DFT results

* HfO2: polar orthorhombic HfO2 with 2 Si and 2 H added, and 2 Hf removed, structure 8ab884: PBEsol energy referenced to the starting point -1.83 eV
* Si: silicon with 1 N and 2 O added, and 2 Si removed, in charge state −1, structure 66dc7c: PBEsol energy referenced to the starting point -0.47 eV
* In2O3: In2O3 with 3 O and 1 H added, in charge state −1, structure f15e6e: PBEsol energy referenced to the starting point -0.29 eV